First-principles data

| Crystal | Space group | Case | Method | Remark | Result |
|---|---|---|---|---|---|
| amorphous InGaZnO4 of low density (5.53 g/cm³) | - | Ga atom (bonded to 5 O; 3.77 Å from the defect) at interstitial H (charge -1; as a hydroxyl; nearest metals Zn at 2.5 Å, Zn at 2.5 Å, In at 2.6 Å, Ga at 2.7 Å and Ga at 2.9 Å) | r2SCAN | not checked against measurements; a learned potential made the glass; metals trap two of the electrons, and in HSE06 such forms are almost never as stable as charge +1; without the cell's charged background, about 0.2 eV higher per unit of positive charge; with the core hole its sign may differ | Ga 1s binding energy shift without final-state effects, relative to the Ga average in the defect-free film -0.43 eV; initial-state contribution to the Ga 1s binding energy shift, referenced to the same atom with no defect present -0.23 eV |
| intermetallic Re2Al | No. 139 | rhenium self-interstitial (Re_{i}) | r²SCAN + dilute-defect thermodynamics | not checked against measurements; a host atom left its site as it relaxed; may not be converged with the cell's size | low-temperature effective formation energy at exact stoichiometry 8.14 eV |
| freestanding MgO thin film with (110) surfaces and 7 cation layers derived from the Fm-3m rocksalt structure | - | bare surfaces | r²SCAN+rVV10 | not checked against measurements | cation layer 1–2 spacing (surface layer = 1, avg. of both sides) 1.285 angstrom; cation layer 2–3 spacing (surface layer = 1, avg. of both sides) 1.569 angstrom; cation layer 3–4 spacing (surface layer = 1, avg. of both sides) 1.458 angstrom |
| InSb | F-43m | cleavage on the (110) plane, cut between atomic planes 2.32 Å apart, with In and Sb outermost on both sides | r²SCAN+rVV10 on r²SCAN geometries | not checked against measurements | relaxed W_sep (1×1 cell, total for the two surfaces) 1.09 J m⁻²; sum of the unrelaxed surface energies of the two cleavage faces (γ1 + γ2) 1.777 J m⁻²; maximum traction under rigid separation (estimated at the r2SCAN peak-traction opening) 10.2 GPa |
| amorphous-phase HfSiO4 | - | one triplet O2 molecule, at one cell's bottleneck, in a ring of 1 Hf, 5 Si and 6 O atoms, centred 1.89 Å from the nearest atom of the undisturbed glass, closest contact O to O 2.37 Å, at the transition state | r²SCAN+rVV10 | a learned potential made the glass; the search can miss sites where the gas takes an electron or reacts | net molecular charge (Bader) -0.07 e; ratio of the molecule's spin magnetic moment to its gas-phase value 0.98; bond length of the molecule 1.228 angstrom; largest shift in position of a host atom 0.46 angstrom; glass-network distortion energy ΔE_dist 0.67 eV |
| cubic-derived (Fm-3m) HfO2 (110) film with 3 layers of metal ions and vacuum on both sides | - | no adsorbates, symmetry imposed | PBEsol on r²SCAN+rVV10 geometries | not checked against measurements; keeps its phase only while its symmetry is held | specific surface energy (mean of both faces) 1.85 J m⁻²; relative energy ΔE referenced to monoclinic P21/c bulk 1585.1 meV per cation; abs(E_vac(top face) − E_vac(bottom face)) 0.00 eV |
| the reaction MoHCp(CO)2* → MoHCp(CO)* + CO* on Mo(110) | - | - | r²SCAN+rVV10//rev-vdW-DF2 | this method puts whole depositions too far uphill | reaction energy for separately adsorbed reactants and products 0.26 eV |
| Br⁻ + SBr⁺ ion-pair channel of gas-phase SBr2 under electron impact | - | - | B2GP-PLYP-D3(BJ)//ωB97X-D3(BJ) | not checked against measurements | thermochemical onset at 0 K 8.05 eV |
| clean p(2×2)-reconstructed Ge(100) surface with asymmetric (buckled) dimers after uptake of 1.6 HF/nm² | - | removal of one surface atom as GeF2(g), 1.28 nm² supercell | rev-vdW-DF2//r²SCAN+rVV10 | not checked against measurements; an upper bound | E_removal (easiest site found, any ligands from the surface) 2.54 eV |
| amorphous In-Ga-Zn oxide (In:Ga:Zn = 10:1:1) | - | Zn atom (bonded to 5 O; 2.73 Å from the defect) at interstitial H (charge -1; as H on metal; nearest metals In at 1.9 Å, In at 1.9 Å, In at 2.4 Å, Zn at 2.7 Å and In at 3.0 Å) | r2SCAN | such values missed their lab check; a learned potential made the glass; usually not the lowest form at this charge | ⁶⁷Zn quadrupole coupling constant (C_Q) -16.7 MHz; EFG asymmetry parameter η 0.43 |
| an O vacancy near the interface of Al2O3 on GaN(0001) | - | 3.1 Å into the amorphous Al2O3 from interface 1, the Ga face, (0001), of GaN against Al2O3, at a site bonded to 3 Al | HSE06 | one site in one model; a metastable level; this method missed its lab check | vertical trap level above EV of GaN, charge state +1 → 0 3.55 eV; relaxation energy after the vertical transition from charge +1 to 0 1.08 eV; vertical trap level above EV of GaN, charge state 0 → +1 1.07 eV; relaxation energy after the vertical transition from charge 0 to +1 1.39 eV; mass-weighted distortion ΔQ (+1/0) 2.7 amu^½ Å |
| an isolated pair of neutral Ni and Re atoms | - | lowest electronic state found, relative to the separate atoms | scalar-relativistic PBE0 | not checked against measurements; lacks spin-orbit coupling, which matters here | interaction potential at an internuclear distance of 1.6 Å 5.357 eV; interaction potential at an internuclear distance of 1.8 Å 0.548 eV; interaction potential at an internuclear distance of 2 Å -1.069 eV |